Simulation summary

According to DFT (r2SCAN), NdNiGe₃ (I4mm) (remark: 4f moments left out) has a magnetic moment of 0.00 μB per atom.
According to DFT (r2SCAN), Rh4Ge2SbP (Pm) has a magnetic moment of 0.00 μB per atom.
At the DFT (r2SCAN) level, ThNi2P2 (Pnma) shows a magnetic moment of 0.00 μB per atom.
At the DFT (r2SCAN) level, Ir₂Ga₉ (Pc) shows a magnetic moment of 0.00 μB per atom.